[LAK on r²SCAN geometries] amorphous form of InGaZnO4, O atom (neighbours Ga at 1.85 Å (which has 4 O), Ga at 1.89 Å (4 O), Zn at 1.93 Å (4 O); 3.27 Å from the defect) at an O vacancy (charge +2; the missing O was bonded to 2 In and 1 Zn; nearest metals In at 2.2 Å, Ga at 2.4 Å, Zn at 2.7 Å, Ga at 3.0 Å and In at 3.0 Å) (remark: such values missed their lab check; a learned potential made the glass): ¹⁷O quadrupolar coupling constant C_Q = 5.11 MHz, asymmetry ηQ of the quadrupole coupling tensor = 0.76